Q: What does r2SCAN give for an a-Sc0.9Ta0.1O1.6/4H-SiC stack (remark: a learned potential made the glass)?
A: The mass density of the insulator is 4.16 g/cm³ and the ion-clamped dielectric constant of the insulator is 4.10.